crystal, system, theory, remark, log10 of the desorption rate constant in s⁻¹ (200 °C), log10 of the desorption rate constant in s⁻¹ (300 °C), log10 of the desorption rate constant in s⁻¹ (400 °C)
Al(CH₃)I₂ adsorbed on θ-CuAl₂(001) with Al termination, -, detailed balance with unit sticking on r2SCAN+rVV10//rev-vdW-DF2, the same calculation in rev-vdW-DF2 missed its lab check on binding energies, -2.1, 1.2, 3.6
O2 adsorbed on Pt(111), -, detailed balance with unit sticking on optB88-vdW//rev-vdW-DF2, the same calculation in rev-vdW-DF2 missed its lab check on binding energies, 8.3, 9.8, 10.7
Si-terminated MoSi₂(101̄1) slab (hexagonal bulk structure) with MoO₂Cl adsorbed, -, detailed balance with unit sticking on rev-vdW-DF2, this method missed its lab check on binding energies, -30.9, -22.2, -16.1
Sc(N(CH3)2)3 adsorbed on Sc/Si-terminated ScSi(010) (axes c < a < b), -, detailed balance with unit sticking on RPBE//rev-vdW-DF2, the same calculation in rev-vdW-DF2 missed its lab check on binding energies; the program warned about an electronic state, 2.1, 5.1, 7.2
"C₂H₄ surface species on an WSi₂(112) slab (tetragonal, Si-terminated)", -, detailed balance with unit sticking on RPBE//rev-vdW-DF2, the same calculation in rev-vdW-DF2 missed its lab check on binding energies, 9.5, 10.8, 11.7
SiH3Cl adsorbed on Mo(321), -, detailed balance with unit sticking on RPBE//rev-vdW-DF2, "the same calculation in rev-vdW-DF2 missed its lab check on binding energies; some starts fell apart, so it may be short-lived", 1.3, 4.0, 5.8
Al(CH3CH(CH2)CH3)2(acac) adsorbed on Al/Co-terminated CoAl(110), acac: acetylacetonate, detailed balance with unit sticking on optB88-vdW//rev-vdW-DF2, the same calculation in rev-vdW-DF2 missed its lab check on binding energies, -0.6, 3.4, 6.1
SiF₂ adsorbate on the Si/Ti-terminated Ti₅Si₃(0001) facet, -, detailed balance with unit sticking on r2SCAN+rVV10//rev-vdW-DF2, "the same calculation in rev-vdW-DF2 missed its lab check on binding energies; run without spin, with rev-vdW-DF2's change with spin added; the program warned about an electronic state", -14.2, -8.8, -4.9
CO adsorbate on Ru/Si-terminated RuSi(110) in the CsCl structure, -, detailed balance with unit sticking on r2SCAN+rVV10//rev-vdW-DF2, the same calculation in rev-vdW-DF2 missed its lab check on binding energies, -3.4, -0.1, 2.2
AlH₂Cl adsorbate on the Al/Rh-terminated RhAl(110) facet, -, detailed balance with unit sticking on r2SCAN+rVV10//rev-vdW-DF2, the same calculation in rev-vdW-DF2 missed its lab check on binding energies, -22.1, -15.5, -10.9
"SiHCl₃ on Si-terminated MnP-type RhSi(011), axes b < a < c", -, detailed balance with unit sticking on rev-vdW-DF2, this method missed its lab check on binding energies, 11.1, 11.9, 12.4
Al(N(CH₃)₂)(C₂H₅)₂* on Al-terminated Al₃Ta(110), -, detailed balance with unit sticking on optB88-vdW//rev-vdW-DF2, "the same calculation in rev-vdW-DF2 missed its lab check on binding energies; some starts fell apart, so it may be short-lived", -1.8, 2.0, 4.6
AlH₂F(ads) on Ir(111), -, detailed balance with unit sticking on rev-vdW-DF2, this method missed its lab check on binding energies; a bond is so stretched that an adsorbate may be little more than its pieces, -25.2, -17.9, -12.8
SiF3N(CH3)2 adsorbed on Ni-terminated δ-Ni2Si(100) (axes b < a < c), -, detailed balance with unit sticking on rev-vdW-DF2, this method missed its lab check on binding energies, 7.2, 9.0, 10.3
AlI₃ adsorbate on the Al/Ir-terminated IrAl(110) facet, -, detailed balance with unit sticking on optB88-vdW//rev-vdW-DF2, the same calculation in rev-vdW-DF2 missed its lab check on binding energies, -15.7, -10.0, -6.0
adsorbed cyclo[C(CHCH₃)CHCHCHCH] on the Si-terminated NiSi₂(111) surface, -, detailed balance with unit sticking on optB88-vdW//rev-vdW-DF2, the same calculation in rev-vdW-DF2 missed its lab check on binding energies, -4.1, -0.1, 2.7
CH₂CCH₂(ads) on Ru(0001), -, detailed balance with unit sticking on r2SCAN+rVV10//rev-vdW-DF2, the same calculation in rev-vdW-DF2 missed its lab check on binding energies, -12.9, -7.6, -4.0
SiH₃OC(CH₃)(CHC(CH₃)(O)) adsorbate on Rh(111), -, detailed balance with unit sticking on optB88-vdW//rev-vdW-DF2, "the same calculation in rev-vdW-DF2 missed its lab check on binding energies; a lower, chelated state may have been missed; some starts fell apart, so it may be short-lived", -0.8, 2.6, 4.9
Al(CH3)Cl2 adsorbed on Ni(111), -, detailed balance with unit sticking on optB88-vdW//rev-vdW-DF2, "the same calculation in rev-vdW-DF2 missed its lab check on binding energies; a bond is so stretched that an adsorbate may be little more than its pieces; some starts fell apart, so it may be short-lived", -1.3, 1.8, 3.9
HI(ads) on Co(0001), -, detailed balance with unit sticking on r2SCAN+rVV10//rev-vdW-DF2, the same calculation in rev-vdW-DF2 missed its lab check on binding energies, 7.8, 9.0, 9.8
chd adsorbed on Si-terminated C54-TiSi2(111), "chd: 1,3-cyclohexadiene", detailed balance with unit sticking on rev-vdW-DF2, this method missed its lab check on binding energies, 9.9, 11.3, 12.3
PH3 adsorbed on Al-terminated RuAl(100), -, detailed balance with unit sticking on rev-vdW-DF2, this method missed its lab check on binding energies, 9.2, 10.5, 11.4
Al(CH₃CH(CH₂)CH₃)2Cp adsorbed on the Al/Ni-terminated NiAl(110) surface, -, detailed balance with unit sticking on rev-vdW-DF2, "this method missed its lab check on binding energies; some starts fell apart, so it may be short-lived", 7.1, 9.1, 10.5
SiHCl₃(ads) on NbSi₂(101̄2) with Si termination, -, detailed balance with unit sticking on rev-vdW-DF2, "this method missed its lab check on binding energies; some starts fell apart, so it may be short-lived", 12.3, 12.8, 13.2